Compound & Space group & Case & Method & Remark & Surface energy per unit area [J/m^2] \\
\hline
tetragonal CdGeN2(110) slab & I-42d & film 6.9 angstroms in thickness & PBEsol & - & 1.58 \\
monoclinic NbGaO4(001) slab & P2/c & film 7.4 angstroms in thickness & PBEsol & - & 1.38 \\
BaCaZn & I4mm & (100) surface, 13.5 Å film & PBEsol & - & 0.63 \\
tetragonal BiSc2La2Sb(100) slab & I4mm & film 6.8 angstroms in thickness & r2SCAN & - & 0.99 \\
tetragonal Al3PdCo2(110) slab & P4/mmm & film 7.9 angstroms in thickness & HSE12s & doubtful: it includes the strain energy of another functional's geometry & 0.32 \\
monoclinic Pd5Te(010) slab & C2/m & film 7.9 angstroms in thickness & r2SCAN & - & 1.47 \\
monoclinic CSi7(100) slab & C2/m & film 3.7 angstroms in thickness & vdW-DF-cx & doubtful: it includes the strain energy of another functional's geometry & 0.68 \\
triclinic Bi2RbBr7(110) slab & P-1 & film 12.7 angstroms in thickness & PET-MAD-S 1.6 (machine-learned potential) & - & 0.20 \\
tetragonal RuCeAsO(100) slab & P4/nmm & film 4.1 angstroms in thickness & MS-B86bl & doubtful: it includes the strain energy of another functional's geometry & 1.29 \\
trigonal Mg2K2Si2O7(10-10) slab & P-31m & film 8.8 angstroms in thickness & PBEsol & - & 0.77 \\
orthorhombic Nb3TaC2(100) slab & Pmn21 & film 9.2 angstroms in thickness & PET-MAD-S 1.6 (machine-learned potential) & - & 3.36 \\
La6AgGa & I4/mmm & (100) surface, 10.6 Å film & PBEsol & - & 0.80 \\
cubic AlPdIrZr(110) slab & F-43m & film 4.5 angstroms in thickness & HSE06 & doubtful: it includes the strain energy of another functional's geometry & 1.55 \\
cubic BiNiLa(110) slab & F-43m & film 4.7 angstroms in thickness & PBEsol & - & 0.91 \\
tetragonal PdF2(001) slab & - & film 8.7 angstroms in thickness & r2SCAN & - & 0.65 \\
rhombohedral YSiO(11-20) slab & R-3m & film 7.5 angstroms in thickness & PBEsol & - & 1.41 \\
monoclinic Ni5Pd2Pt2(100) slab & C2/m & film 20.8 angstroms in thickness & PBEsol & - & 2.34 \\
tetragonal Ru2Ti3(110) slab & P4/mmm & film 4.3 angstroms in thickness & HSE06 & doubtful: it includes the strain energy of another functional's geometry & 2.46 \\
monoclinic Sn2CaK2S4(010) slab & C2/m & film 8.1 angstroms in thickness & PBEsol & - & 0.41 \\
orthorhombic Ga4ZrSc(010) slab & Imm2 & film 6.6 angstroms in thickness & PET-OMAD-S (machine-learned potential) & - & 1.50 \\
rhombohedral CuRh3(11-20) slab & R-3m & film 4.0 angstroms in thickness & r2SCAN+SOC & doubtful: it includes the strain energy of another functional's geometry & 2.40 \\
Rh2NiIn3 & P-3m1 & (10-10) surface, 11.6 Å film & PBEsol & - & 1.38 \\
tetragonal GaPd2Y2(101) slab & P4/mbm & film 11.5 angstroms in thickness & HSE06 & doubtful: it includes the strain energy of another functional's geometry & 1.21 \\
Ti3WRu2 & P4/mmm & (110) surface, 6.5 Å film & r2SCAN & - & 2.87 \\